Pt4Cd3Al (space group I4/mmm) by HSE -> average DOS within approximately ±0.2 eV of the Fermi level 0.199 states/eV per atom, Voigt–Reuss–Hill shear modulus 58.14 GPa, Hill-averaged Young's modulus 155.9 GPa, C11 214.5 GPa, C12 134.2 GPa, C13 137.1 GPa
MnNi6Zn (space group P-6m2), -3.6% uniaxial strain along [1-100] by WC -> average DOS within approximately ±0.2 eV of the Fermi level 0.999 states/eV per atom, near-E_F spin polarization -35.55 %, largest local magnetic moment (spin contribution) 3.054 Bohr magnetons
tetragonal CrPt7 (space group I4/mmm, No. 139), ε_[001] = -1.5%, uniaxial by r²SCAN -> average DOS within approximately ±0.2 eV of the Fermi level 1.290 states/eV per atom, near-E_F spin polarization 36.38 %, largest local magnetic moment (spin contribution) 3.112 Bohr magnetons, axial stress under uniaxial loading (tensile positive) -2.804 GPa
orthorhombic WZrTe4 (space group Cmm2, No. 35) by vdW-DF -> average DOS within approximately ±0.2 eV of the Fermi level 0.568 states/eV per atom
Ni3Se2 (space group Cmcm), on the lattice of Ni3S2 by r²SCAN -> average DOS within approximately ±0.2 eV of the Fermi level 0.628 states/eV per atom
Ba2TiBiSe6 (space group R-3), on the lattice of Sr2TiBiSe6 by HSE (remark: doubtful: the average over energy may be far from the value at the Fermi level itself, and can even change the other way) -> average DOS within approximately ±0.2 eV of the Fermi level 0.460 states/eV per atom
trigonal Tl2CrF6 (space group P-3m1, No. 164) by DFT-LDA -> average DOS within approximately ±0.2 eV of the Fermi level 0.685 states/eV per atom, near-E_F spin polarization 100 %, largest local magnetic moment (spin contribution) 1.878 Bohr magnetons
tetragonal NiCo2Ge2 (space group P4/mbm, No. 127), at 10 gigapascals by GGA-PBEsol -> average DOS within approximately ±0.2 eV of the Fermi level 0.652 states/eV per atom
cubic Hf4BP3 (space group Pm-3m, No. 221), at 4.5 gigapascals by MS1 -> average DOS within approximately ±0.2 eV of the Fermi level 0.333 states/eV per atom
tetragonal Ba2SnGeO6 (space group P4/mmm, No. 123), (001) biaxial strain, ε = +2.4% by GGA-PBEsol -> average DOS within approximately ±0.2 eV of the Fermi level 0.180 states/eV per atom, total energy per atom referenced to zero strain 13.26 meV/atom, average of the two in-plane principal stresses (tension taken as positive) 6.670 GPa
tetragonal Mg4GaSn5 (space group P4/mmm, No. 123) by MS-PBEl -> average DOS within approximately ±0.2 eV of the Fermi level 0.417 states/eV per atom
tetragonal MnPtZn2 (space group P4/mmm, No. 123), at 2.5 gigapascals by BEEF-vdW -> average DOS within approximately ±0.2 eV of the Fermi level 0.547 states/eV per atom, Fermi-surface average of v_F 5.045 10⁵ m/s, near-E_F spin polarization -53.61 %, largest local magnetic moment (spin contribution) 3.551 Bohr magnetons